tetragonal Li2CeCmMo4O16 (space group P-4, No. 81); r2SCAN+U; absolute local spin moment on Ce including SOC 0.93 μ_B; magnitude of the Cm spin magnetic moment with spin-orbit coupling 6.29 μ_B; net spin magnetic moment including spin–orbit interaction 7.82 μB per formula unit